Computed values

At the r2SCAN+D3(BJ) level, a neutral As vacancy (V_As) (site 2 of 4) in Al4GaPAs4 (space group R3m, #160) (40-atom supercell) (remark: doubtful) shows a net spin magnetization integrated over the cell of 0.333 Bohr magnetons and a highest spin magnetic moment among all atomic sites of 0.048 Bohr magnetons.
At the LDA level, Zn replacing Ag (Zn_Ag) in Ag2ClBr (space group R-3m, #166) (biaxial ε_∥ = -1.5% in (0001) ({111} in cubic indices), 25% Zn) (remark: doubtful: it relaxed to a cell whose proportions differ from the given one's by over 8%) shows a net spin magnetization integrated over the cell of 0.000 Bohr magnetons and a highest spin magnetic moment among all atomic sites of 0.000 Bohr magnetons.